DFT results

Task: estimate the DFT-r2SCAN result for La4P3Se (I4/mmm) (fixed Y4P3Se cell).
Answer: calculated band gap 0.0 eV

Q: What does PET-MAD-S 1.6 (machine-learned potential) give for Zr6PdIn (Pm-3)?
A: The volume is 22 Å³/atom.

Q: What does HSE06+D3 give for AuNCO (Cmcm)?
A: The calculated band gap is 2.3 eV.

Task: estimate the PET-OMat-S (machine-learned potential) result for EuSnSeTe (R-3m) (remark: without LO-TO splitting).
Answer: top optical phonon 139 cm-1